Simulation summary

Ag3GeF7 in Cm, #8; DFT (r2SCAN); longitudinal e_max: 0.61 C/m²; highest electromechanical coupling constant K² (thickness mode): 6.9 %; maximum effective transverse piezoelectric stress constant of a clamped thin film: 1.40 C/m²
MoC4O4F6 in P-1, #2; r2SCAN+U+rVV10; vibrational contribution to the free energy at 50 K: 106 meV per atom; vibrational contribution to the free energy at 100 K: 103 meV per atom; vibrational contribution to the free energy at 200 K: 93 meV per atom; vibrational contribution to the free energy at 298 K: 76 meV per atom; vibrational contribution to the free energy at 600 K: -4 meV per atom; vibrational contribution to the free energy at 1000 K: -159 meV per atom
orthorhombic perovskite LaGaO3; DFT (r2SCAN); phonon cut-off frequency ν_max: 708 cm⁻¹; mean phonon frequency: 314 cm⁻¹; Debye temperature from the mean lattice vibrational frequency: 602 K; width of the widest forbidden frequency range between phonon bands: 18 cm⁻¹; zero-point vibrational energy: 58.4 meV per atom; constant-volume specific heat (Cv, 298 K): 0.393 kJ/(kg K)
Ca5MgSe6 in C2/m, #12, electron carriers; HSE06 with spin–orbit coupling; S (600 K, doping 1e+18 cm⁻³): -579 μV K⁻¹; S (600 K, doping 1e+19 cm⁻³): -382 μV K⁻¹; S (600 K, doping 1e+20 cm⁻³): -193 μV K⁻¹; S (600 K, doping 1e+21 cm⁻³): -53 μV K⁻¹
Cd4Be3Si3O12Te in P-43n; DFT (r2SCAN) (remark: signs depend on the cell's orientation); electronic contribution to the electro-optic coefficient r41: 0.22 pm/V
Yb4As2O in I4/mmm, #139; r2SCAN with spin–orbit coupling (remark: The undoped crystal's own electrons and holes change the coefficient by 10 μV/K or more up to 10²¹ per cm³ at 300 K, up to 10²¹ at 600 K and up to 10²¹ at 900 K, and the second set's often at heavier doping and lower temperature too. Those values, of which some even have their sign reversed, hang on the overlap, and on giving electrons and holes the same relaxation time. r2SCAN can close a real gap; The holes are so heavy that they may hop rather than move in bands, which the calculation assumes); electrical conductivity per relaxation time σ/τ of the undoped material at 300 K: 14 ×10¹⁸ per Ω m s; electrical conductivity per relaxation time σ/τ of the undoped material at 600 K: 39 ×10¹⁸ per Ω m s; electrical conductivity per relaxation time σ/τ of the undoped material at 900 K: 68 ×10¹⁸ per Ω m s
BaRu3O9 in P21/m; DFT (r2SCAN); atomic volume: 12.8 Å^3/atom
benitoite-type BaTiGe3O9; DFT (r2SCAN) (remark: signs depend on the cell's orientation); linear electro-optic coefficient r22: -1.35 pm/V
Mg2Ga2Se2S3 in P-3m1, #164, electron carriers; r2SCAN with spin–orbit coupling; highest power factor normalised by the relaxation time at 300 K: 7.3 ×10¹⁰ W/(m K² s); highest power factor normalised by the relaxation time at 600 K: 23 ×10¹⁰ W/(m K² s); highest power factor normalised by the relaxation time at 900 K: 42 ×10¹⁰ W/(m K² s)
BiO2 in C2/c, #15, temperature: 600 K; DFT (r2SCAN); 100 × F_cubic/F_harmonic at classical thermal displacements: 21; four-phonon share of heat-carrying phonon scattering in per cent: 17; 100 × κ_C/(κ_P + κ_C): 17
CaZn2WN4 in Pmn21, #31; DFT (r2SCAN); vibrational contribution to the free energy at 50 K: 67 meV per atom; vibrational contribution to the free energy at 100 K: 65 meV per atom; vibrational contribution to the free energy at 200 K: 54 meV per atom; vibrational contribution to the free energy at 298 K: 36 meV per atom; vibrational contribution to the free energy at 600 K: -55 meV per atom; vibrational contribution to the free energy at 1000 K: -231 meV per atom
half-Heusler DyPtSb, temperature: 300 K; DFT (r2SCAN); wavenumber below which modes carry 50% of the heat in a polycrystal with 100 nm grains: 71 cm⁻¹; wavenumber below which modes carry 90% of the heat in a polycrystal with 100 nm grains: 143 cm⁻¹